Q: What does HSE06 ΔSCF on r2SCAN+rVV10 geometries give for a surface Cl atom (bonded to Si; 3.3 Å above the adsorbate-free surface's top heavy atom) beside reacted ClF3 (split into Cl (on Si), 2 × F (on Si) and Cl2FSi (with Cl2Si from the slab, with no bond to the surface)) on Si(111) surface with each outermost Si atom capped by one Cl atom (adsorption density 0.87 nm⁻²) (remark: other products may be lower)?
A: The EB(Cl 2p3/2) (adsorbate-free surface E_vac = 0, calibrated to one experimental line) is 206.24 eV.

Q: What does r2SCAN+rVV10 give for Si(OEt)4 adsorbed on bare monoclinic HfO2(001) (molecular adsorption, coverage 0.95 nm⁻²) (remark: partly dissociated, with a bond stretched by over 18%; the surface is metastable, as it has a lower form; at best metastable, as a reacted form is lower in r2SCAN+rVV10)?
A: The q_ads (Bader, net) is 0.11 e and the adsorption-induced change in vacuum level, ΔE_vac is -1.14 eV.

Q: What does harmonic transition-state theory on rev-vdW-DF2 give for the reaction CoH(PF3)4* → Co(PF3)4* + H* on Co/Si-terminated CoSi(100) precovered with 20.5 Co per nm² (1.56 nm² cell) (remark: this method missed its lab check on clean surfaces' barriers; it may split as it lands; may be too fast, as any rise to the separated fragments isn't counted)?
A: The lg(k_fwd/s⁻¹) at 200 °C is 10.4, the lg(k_fwd/s⁻¹) at 300 °C is 10.8 and the lg(k_fwd/s⁻¹) at 400 °C is 11.2.

Q: What does r2SCAN+rVV10 give for a shorted capacitor of polar (Pca21) Hf0.5Zr0.5O2 (111) between Rh(111) electrodes (6 cation planes thick, ordered alloy, fcc Rh strained to fit the film, abrupt single-domain model, polarization counted from cubic fluorite, with 1/2 N added for each outermost cation at its top interface, polarized away from the top interface, at the interface that the polarization points away from) (remark: not checked against measurements)?
A: The maximum height of the film's O atoms above its outermost cation plane is 1.22 Å.